First-principles data

CaMg2Bi2 in P-3m1, (0001) biaxial strain, ε = +1% | DFT-PBE | electron effective mass: 0.04 m_0
silicon dioxide in P6_222, (0001) biaxial strain, ε = -1.2% | DFT-r2SCAN | electron effective mass: 0.52 m_0 [measured: SiO2 (amorphous): electron mass = 0.5 m_e (film, tunnelling effective mass, thermally grown thin oxide, Fowler-Nordheim tunnelling)]
WMo3S7Se in P3m1, +2% biaxial strain parallel to (0001), zero out-of-plane strain | vdW-DF-C09 (remark: doubtful: the gap is so narrow that the bands may be inverted) | electron effective mass: 0.61 m_0
Cd2SnSiN4 in Pc | DFT-PBE | electron effective mass: 0.13 m_0
LiBiSn2O6 in R3 | SCAN | electron effective mass: 0.84 m_0
Al2CTe in R3m | DFT-r2SCAN | electron effective mass: 0.31 m_0
Hf2ZrO6 in P-3m1, P = 10 GPa | DFT-r2SCAN | electron effective mass: 1.04 m_0
Sr2ZrPbO6 in P4/mmm | DFT-PBEsol | electron effective mass: 0.31 m_0
galena (lead(II) sulfide), uniaxial strain ε = +2.4% along [001] | DFT-r2SCAN | electron effective mass: 0.17 m_0 [measured: unstrained PbS (halite, Fm-3m): electron mass = 0.16 m_e (density-of-states)]
lead tellurite in P2_1/m, uniaxially strained by +2% along [010], zero transverse strain | DFT-r2SCAN | electron effective mass: 1.46 m_0
β-Si3N4 in P63/m | DFT-PBEsol | electron effective mass: 0.49 m_0 [measured: Si3N4 (amorphous): electron mass = 0.5 m_e (film, approximate value)]
Hf2Sn2S7Te in Cm | LAK | electron effective mass: 0.27 m_0
Cs2RbBiF6 in Fm-3m | DFT-PBE | electron effective mass: 0.96 m_0
CSi2O6 in C2 | revPBE | electron effective mass: 0.59 m_0
CdZnTe2 in P-4m2, -3% biaxial strain in the (001) plane | PW91 | electron effective mass: 0.07 m_0
Cd3ZnS4 in P3m1, +2.4% biaxial strain in the (0001) plane, other dimensions held | DFT (LDA) | electron effective mass: 0.12 m_0
GaB3N2As2 in Imm2 | r2SCAN+D3(BJ) | electron effective mass: 0.61 m_0
Zn2HfSnN4 in Pc, P = 16 GPa | DFT-PBE | electron effective mass: 0.23 m_0
Sn3SO6 in Cmcm, at 2 GPa | DFT-PBE (remark: doubtful) | electron effective mass: 1.20 m_0
Al3B4N7 in Cm, P = 6 GPa | r2SCAN+rVV10 | electron effective mass: 0.55 m_0
GeTi2O6 in C222 | DFT-PBEsol (remark: doubtful) | electron effective mass: 1.61 m_0
cobalt(II) chloride in P-3m1 | rVV10 (remark: doubtful) | electron effective mass: 4.77 m_0
CdAl4O7 in C2/c, +1.2% uniaxial strain along [100] | WC | electron effective mass: 0.40 m_0
RbAgCl2 in P-3m1 | DFT-PBE | electron effective mass: 0.38 m_0